Task: estimate the r²SCAN+U result for Ba3PaPu2O9 (C2/m).
Answer: NN Pa–O separation 2.16 Å, NN Pu–O separation 2.19 Å and NN Ba–O separation 2.78 Å

Q: What does r²SCAN+rVV10 give for triclinic C₁₆H₁₉BrO₂S (P1̄, no. 2)?
A: The carbon 2p occupation number per atom is 2.8, the occupied C 2p band centre relative to the VBM is -4.87 eV, the hydrogen 1s occupation number per atom is 0.7, the occupied H 1s band centre relative to the VBM is -5.09 eV, the oxygen 2p occupation number per atom is 4.5 and the occupied O 2p band centre relative to the VBM is -3.96 eV.

Q: What does r2SCAN give for BaMg3Cu (Pm-3m)?
A: The NN Mg–Cu separation is 2.56 Å and the NN Ba–Mg separation is 3.63 Å.

Task: estimate the r2SCAN result for monoclinic Sr₃Al₂Ge₂ (C2/m, no. 12).
Answer: ε2^inter(0.5 eV) 8.2, ε2^inter(0.75 eV) 10, ε2^inter(1 eV) 12, ε2^inter(1.25 eV) 15, ε2^inter(1.5 eV) 15 and ε2^inter(2 eV) 12

Q: What does r2SCAN give for monoclinic Ca₅Pd₄ (C2/m, no. 12)?
A: The enthalpy of formation is -0.62 eV/atom.

Task: estimate the r2SCAN result for cubic Ba₄CaNb₃O₁₂ (Im3̄m, no. 229).
Answer: plasma energy 1.74 eV, Fermi velocity vF (rms) 2.61 ×10⁵ m/s, ρ0λ product 43.8 ×10⁻¹⁶ Ω m² and transport spin polarization 81 %

Q: What does r²SCAN+rVV10 shifted to the HSE06 gap give for triclinic C₁₁H₁₂ClN₃O (P1̄, no. 2)?
A: The photon energy hν at the 1 per micron onset of direct absorption is 3.30 eV, the calculated optical absorption onset relative to Eg is 0.06 eV, the photon energy hν at the 10 per micron onset of direct absorption is 3.40 eV, the optical absorption coefficient for vertical transitions at a wavelength of 589 nm is 0.00 per μm and the ideal solar cell efficiency η (thickness L = 0.5 μm, direct absorption) is 2.3 %.

Task: estimate the r²SCAN+rVV10 result for monoclinic K₂CeNp₂S₆ (C2/m, no. 12).
Answer: b-axis hole mass mh,b 4.9 mₑ and a-axis hole effective mass 5.4 mₑ

Task: estimate the r2SCAN result for orthorhombic manganese disulfide (Pnnm, no. 58).
Answer: interband ε2 averaged over 800–2500 nm 26

Q: What does r2SCAN give for trigonal Na₂PdC₂ (P3̄m1, no. 164)?
A: The B0 is 50 GPa.

Task: estimate the r2SCAN result for orthorhombic SrIrAl₂ (Cmcm, no. 63).
Answer: 450 nm reflectance 41 %, 550 nm reflectance 45 %, 633 nm reflectance 60 % and 650 nm reflectance 62 %

Q: What does r²SCAN+U give for VP4O12 (P21)?
A: The vanadium 3d occupation number per atom is 2.9, the occupied V 3d band centre relative to the VBM is -3.65 eV, the phosphorus 3p occupation number per atom is 1.1, the occupied P 3p band centre relative to the VBM is -6.37 eV, the oxygen 2p occupation number per atom is 4.9 and the occupied O 2p band centre relative to the VBM is -3.84 eV.

Task: estimate the r2SCAN result for SrRuIrP2 (I-4m2).
Answer: calculated band-gap energy (incl. SOC) 0.00 eV

Task: estimate the r2SCAN result for monoclinic K₅Hf₂F₁₃ (C2/m, no. 12).
Answer: mean net atomic charge of K from Bader analysis 0.90 e, mean net atomic charge of Hf from Bader analysis 2.91 e and mean net atomic charge of F from Bader analysis -0.80 e

Q: What does r²SCAN+rVV10 give for tetragonal Ba₅Hf₄S₁₃ (I4/mmm, no. 139)?
A: The me* in the ab plane is 0.19 mₑ.

Q: What does r²SCAN+rVV10 give for orthorhombic ZnSnSbP (I2₁2₁2₁, no. 24)?
A: The ΔE(VB1–VB2) is 0.04 eV.

Task: estimate the r2SCAN result for orthorhombic CaMg₁₄Sn (Amm2, no. 38).
Answer: Mg–Mg nearest-neighbor distance 3.11 Å, NN Mg–Sn separation 3.15 Å and NN Ca–Sn separation 3.18 Å

Task: estimate the r2SCAN result for hexagonal HfPd₂Zn₃ (P6/mmm, no. 191).
Answer: mean net atomic charge of Hf from Bader analysis 1.67 e, mean net atomic charge of Pd from Bader analysis -0.94 e and mean net atomic charge of Zn from Bader analysis 0.07 e

Task: estimate the r2SCAN result for rhombohedral Ti₃Pd₂In₂ (R3̄m, no. 166).
Answer: indium 5p occupation number per atom 2.6 and band center ε_5p − EF of occupied In states -3.07 eV

Task: estimate the r²SCAN+U result for tetragonal CsBaUO₄ (I4mm, no. 107).
Answer: m*_DOS (electrons) 3.9 mₑ, effective density of states at the conduction band edge at 300 K 1.9e+20 cm⁻³, separation between the lowest conduction band and the next one of the same spin 0.00 eV, valence-band density-of-states effective mass 32 mₑ, effective density of states at the valence band edge at 300 K 4.6e+21 cm⁻³ and energy offset ΔE to the next same-spin valence band 1.07 eV

Q: What does r²SCAN+rVV10 give for Rb5ICl4 (C2/m)?
A: The rubidium 4p occupation number per atom is 6.0, the occupied Rb 4p band centre relative to the VBM is -9.28 eV, the iodine 5p occupation number per atom is 5.7, the occupied I 5p band centre relative to the VBM is -0.45 eV, the chlorine 3p occupation number per atom is 5.8 and the occupied Cl 3p band centre relative to the VBM is -1.37 eV.

Task: estimate the r2SCAN result for tetragonal Mn₂Co₄Sn₂C (I4/mmm, no. 139).
Answer: net magnetization 0.00 Bohr magnetons per atom

Task: estimate the r2SCAN result for full-Heusler Co₂TiSn.
Answer: magnitude of ms(Co) with SOC 1.25 Bohr magnetons, magnitude of ms(Ti) with SOC 0.23 Bohr magnetons and total spin magnetization with SOC 2.00 μB per formula unit

Q: What does r²SCAN+rVV10 shifted to the HSE06 gap give for trigonal MnAt₂ (P3̄m1, no. 164)?
A: The long-wavelength limit of the optical refractive index n∞ is 2.35, the high-frequency dielectric constant ε∞ is 5.53, the RI at 589 nm is 2.48, the optical birefringence (λ → ∞) is 0.071, the refractive-index anisotropy at 589 nm is 0.094 and the Abbe value is 13.